Simulation summary

amorphous SiO2 slab bearing 4.1 OH per square nanometer of surface, band of the O-H stretch of hydrogen-bonded OH bonded to Si (the lower in wavenumber of 2 such; one mode per cell) at the reacting site before the step O-H* + SiMe3(OMe) → O-SiMe2(OMe)* + CH4, 1.5 nm² cell by rev-vdW-DF2 (remark: one small patch, and a learned potential made the glass) => mean bond length ⟨r⟩ of the stretching bonds 0.986 Å